Calculated properties

single gas-phase pair of neutral K and Cu atoms, lowest state found, impact parameter b = 0, vs. Ecm | scalar-relativistic ωB97M-V (remark: not checked against measurements) | minimum internuclear distance at a collision energy of 1000 eV 0.508 angstrom | minimum internuclear distance at a collision energy of 3000 eV 0.3385 angstrom
single gas-phase pair of neutral Sb and Hf atoms, lowest state found, impact parameter b = 0, vs. Ecm | scalar-relativistic r2SCAN (remark: not checked against measurements; lacks spin-orbit coupling, which matters here) | minimum internuclear distance at a collision energy of 1 eV 2.035 angstrom | minimum internuclear distance at a collision energy of 3 eV 1.952 angstrom | minimum internuclear distance at a collision energy of 10 eV 1.779 angstrom | minimum internuclear distance at a collision energy of 30 eV 1.539 angstrom | minimum internuclear distance at a collision energy of 100 eV 1.246 angstrom
an isolated pair of neutral F and Na atoms, lowest electronic state found, head-on collision, by centre-of-mass energy | scalar-relativistic r2SCAN (remark: not checked against measurements) | minimum internuclear distance at a collision energy of 1000 eV 0.3059 angstrom | minimum internuclear distance at a collision energy of 3000 eV 0.1751 angstrom
an isolated pair of neutral Sb and Ta atoms, lowest electronic state found, head-on collision, by centre-of-mass energy | scalar-relativistic ωB97M-V (remark: not checked against measurements; lacks spin-orbit coupling, which matters here) | minimum internuclear distance at a collision energy of 1 eV 2.027 angstrom | minimum internuclear distance at a collision energy of 3 eV 1.943 angstrom | minimum internuclear distance at a collision energy of 10 eV 1.776 angstrom | minimum internuclear distance at a collision energy of 30 eV 1.544 angstrom | minimum internuclear distance at a collision energy of 100 eV 1.251 angstrom
an isolated pair of neutral Sb and Ir atoms, lowest electronic state found, head-on collision, by centre-of-mass energy | scalar-relativistic PBE0 (remark: not checked against measurements; lacks spin-orbit coupling, which matters here) | minimum internuclear distance at a collision energy of 1 eV 1.899 angstrom | minimum internuclear distance at a collision energy of 3 eV 1.838 angstrom | minimum internuclear distance at a collision energy of 10 eV 1.700 angstrom | minimum internuclear distance at a collision energy of 30 eV 1.513 angstrom | minimum internuclear distance at a collision energy of 100 eV 1.258 angstrom | minimum internuclear distance at a collision energy of 300 eV 1.008 angstrom
single gas-phase pair of neutral C and Os atoms, lowest state found, impact parameter b = 0, vs. Ecm | scalar-relativistic ωB97M-V (remark: not checked against measurements) | minimum internuclear distance at a collision energy of 300 eV 0.643 angstrom | minimum internuclear distance at a collision energy of 1000 eV 0.4426 angstrom | minimum internuclear distance at a collision energy of 3000 eV 0.2949 angstrom
single gas-phase pair of neutral Sc and Y atoms, lowest state found, impact parameter b = 0, vs. Ecm | scalar-relativistic ωB97M-V (remark: not checked against measurements) | minimum internuclear distance at a collision energy of 1 eV 2.054 angstrom | minimum internuclear distance at a collision energy of 3 eV 1.856 angstrom | minimum internuclear distance at a collision energy of 10 eV 1.619 angstrom | minimum internuclear distance at a collision energy of 30 eV 1.358 angstrom | minimum internuclear distance at a collision energy of 100 eV 1.064 angstrom | minimum internuclear distance at a collision energy of 300 eV 0.814 angstrom
single gas-phase pair of neutral V and I atoms, lowest state found, impact parameter b = 0, vs. Ecm | scalar-relativistic PBE0 (remark: not checked against measurements) | minimum internuclear distance at a collision energy of 1 eV 1.935 angstrom | minimum internuclear distance at a collision energy of 3 eV 1.852 angstrom | minimum internuclear distance at a collision energy of 10 eV 1.672 angstrom | minimum internuclear distance at a collision energy of 30 eV 1.434 angstrom | minimum internuclear distance at a collision energy of 100 eV 1.137 angstrom | minimum internuclear distance at a collision energy of 300 eV 0.870 angstrom
single gas-phase pair of neutral Cr and Mn atoms, lowest state found, impact parameter b = 0, vs. Ecm | scalar-relativistic CCSD(T) (remark: not checked against measurements) | minimum internuclear distance at a collision energy of 1 eV 1.832 angstrom | minimum internuclear distance at a collision energy of 30 eV 1.090 angstrom | minimum internuclear distance at a collision energy of 100 eV 0.878 angstrom | minimum internuclear distance at a collision energy of 300 eV 0.688 angstrom | minimum internuclear distance at a collision energy of 1000 eV 0.509 angstrom | minimum internuclear distance at a collision energy of 3000 eV 0.3457 angstrom
an isolated pair of neutral H and He atoms, lowest electronic state found, head-on collision, by centre-of-mass energy | scalar-relativistic CCSD(T) (remark: not checked against measurements) | minimum internuclear distance at a collision energy of 1 eV 1.246 angstrom | minimum internuclear distance at a collision energy of 3 eV 0.857 angstrom | minimum internuclear distance at a collision energy of 10 eV 0.4783 angstrom | minimum internuclear distance at a collision energy of 30 eV 0.2844 angstrom | minimum internuclear distance at a collision energy of 100 eV 0.1502 angstrom | minimum internuclear distance at a collision energy of 300 eV 0.0712 angstrom
single gas-phase pair of neutral Cs and Lu atoms, lowest state found, impact parameter b = 0, vs. Ecm | scalar-relativistic MP2 (remark: not checked against measurements; less sure, as one determinant describes the pair poorly) | minimum internuclear distance at a collision energy of 3 eV 2.351 angstrom
single gas-phase pair of neutral Ne and Zr atoms, lowest state found, impact parameter b = 0, vs. Ecm | scalar-relativistic ωB97M-V (remark: not checked against measurements) | minimum internuclear distance at a collision energy of 1000 eV 0.4674 angstrom | minimum internuclear distance at a collision energy of 3000 eV 0.3052 angstrom
an isolated pair of neutral B and Cu atoms, lowest electronic state found, head-on collision, by centre-of-mass energy | scalar-relativistic CCSD(T) (remark: not checked against measurements) | minimum internuclear distance at a collision energy of 1 eV 1.381 angstrom | minimum internuclear distance at a collision energy of 3 eV 1.296 angstrom | minimum internuclear distance at a collision energy of 10 eV 1.124 angstrom | minimum internuclear distance at a collision energy of 30 eV 0.910 angstrom | minimum internuclear distance at a collision energy of 100 eV 0.688 angstrom | minimum internuclear distance at a collision energy of 300 eV 0.508 angstrom
single gas-phase pair of neutral P and Ar atoms, lowest state found, impact parameter b = 0, vs. Ecm | scalar-relativistic LDA (remark: not checked against measurements) | minimum internuclear distance at a collision energy of 1 eV 2.306 angstrom | minimum internuclear distance at a collision energy of 3 eV 1.795 angstrom | minimum internuclear distance at a collision energy of 10 eV 1.478 angstrom | minimum internuclear distance at a collision energy of 30 eV 1.223 angstrom | minimum internuclear distance at a collision energy of 100 eV 0.948 angstrom | minimum internuclear distance at a collision energy of 300 eV 0.665 angstrom
single gas-phase pair of neutral Zn and Tl atoms, lowest state found, impact parameter b = 0, vs. Ecm | scalar-relativistic CCSD(T) (remark: not checked against measurements) | minimum internuclear distance at a collision energy of 300 eV 0.916 angstrom
single gas-phase pair of neutral C and Br atoms, lowest state found, impact parameter b = 0, vs. Ecm | scalar-relativistic r2SCAN (remark: not checked against measurements) | minimum internuclear distance at a collision energy of 1000 eV 0.3807 angstrom | minimum internuclear distance at a collision energy of 3000 eV 0.2336 angstrom